Calculated properties

When calcium bismuth oxide (Ca5Bi2O2) [#123] (+3.6% biaxial strain parallel to (001), zero out-of-plane strain) is calculated with evGW0@r2SCAN, the calculated lowest direct bandgap is 2.393 eV and the median optical transition energy E_med is 5.204 eV.

We ran PBEsol on Mn4CoPtNi4 [P4/m] (+3% biaxial strain in the (001) plane, other dimensions held) (remark: not the ground state) and found that its net magnetization is 1.70 μB/atom.

When AgCu2AsSO3 [Cm] is calculated with HSE06, the calculated bandgap is 1.16 eV.

When NbW3Se6Te2 [P-6m2] (+1.6% uniaxial strain along [1-100], other dimensions held) is calculated with LDA, the calculated bandgap is 0.00 eV.

When filled skutterudite LaOs4As12 (-2.4% [111] uniaxial strain, lateral dimensions fixed) is calculated with optB88-vdW, the electronic density of states near the Fermi level (within about 0.4 eV) is 0.557 states/eV per atom.

We ran HSE06 on zirconium carbide (Zr3C2) [#127] (remark: without LO-TO splitting) and found that its maximum zone-center phonon frequency (no LO-TO splitting) is 550 1/cm.

We ran r2SCAN on VCr7 intermetallic [#139] (under an applied pressure of 6 GPa) and found that its C33 is 558.1 GPa, its C44 is 104.7 GPa, its ν (Hill average) is 0.300, its aggregate compressional wave velocity VP is 7.865 km s⁻¹, its aggregate shear-wave velocity VS is 4.201 km s⁻¹ and its Debye temperature from elastic constants is 623.1 K.

When MnFeCo4Ga2 intermetallic [#160] is calculated with PBEsol, the lattice constant a is 3.983 Å, the unit-cell edge length c is 39.18 Å, the density is 8.996 g/cm^3, the average nearest-neighbour interatomic distance is 2.423 Å, the shortest Ga–neighbor distance in the first coordination shell is 2.406 Å and the distance from Ga to its farthest first-shell neighbor is 2.884 Å.